Simulation summary

We ran PET-OMat-S (machine-learned potential) on WMo2 (Fmmm, no. 69) (+1.5% [001] uniaxial strain) and found that its cell volume per atom is 16 Å³/atom.

When SiSn (I-4m2, no. 119) (pressure: 6 GPa) is calculated with GFN1-xTB (tight binding), the cell volume per atom is 18 Å³/atom.

We ran PET-OMat-S (machine-learned potential) on AcN (P63mc, no. 186) ((0001) plane strained biaxially by +1.5%) (remark: without LO-TO splitting) and found that its top zone-centre optical mode is 376 cm-1.

When ScAl3N4 (Cm, no. 8) is calculated with DFT (LDA), the harmonic mean of the directional hole effective masses is 2.807 m_e.

When PdNiSi2 (Pmc21, no. 26) ((100) plane strained biaxially by -1%) is calculated with DFT-PBE, the longest Pd–neighbour distance in the first coordination sphere is 2.802 Å and the strain along the (100) plane normal is 1.250 %.

When cubic CsMnF3 is calculated with PBE+U (remark: not the ground state), the cell volume per atom is 17 Å³/atom.

When CdMn2O4 (Fddd, no. 70) is calculated with WC, the largest atomic spin magnetic moment is 3.600 μ_B.

When BaCrSb2 (I4/mmm, no. 139) (pressure: 2 GPa) is calculated with DFT-PBE, the cell volume per atom is 29 Å³/atom.

We ran DFT-PBE on Nb7MoN8 (Pmm2, no. 25) ((010) plane strained biaxially by -0.8%) and found that its cell volume per atom is 11 Å³/atom.

We ran DFT-r2SCAN on trigonal PtBi2 (P31m, no. 157) and found that its formation energy per atom is -0.2 eV per atom.

When Pb2OS (P-4m2, no. 115) is calculated with DFT (LDA), the cell volume per atom is 22 Å³/atom.

When L12 Pt3Mn (Pm-3m, no. 221) (ferromagnetic (111) planes stacked antiferromagnetically) is calculated with DFT-PBE, the ρ_calc is 17.52 g cm⁻³ and the average nearest-neighbor distance ⟨d_NN⟩ is 2.779 Å.